Simulation summary

crystal & space group & functional & remark & result \\
\hline
Y3Fe2 & P63/m & MACE-MPA-0 (machine-learned potential) & - & bulk modulus B 58 GPa \\
tetragonal ordered Zn$_{0.5}$Hg$_{0.5}$Te & P$\bar{4}$m2, no. 115 & GGA-PBEsol & doubtful: the gap is so narrow that the bands may be crossed or inverted & calculated band gap 0.04 eV \\